Simulation summary

We ran perturbation theory (r2SCAN) on RaCu2SnTe4 [P3121] (temperature: 600, bands: hse06, carriers: electrons, doping: 19) and found that its clamped-ion permittivity ε∞ used for AMSET transport calculations is 11.2.
When Rb2ZrAs2 [Ibam, No. 72] is calculated with r2SCAN+rVV10, the magnetic moment is 0.00 μB/atom.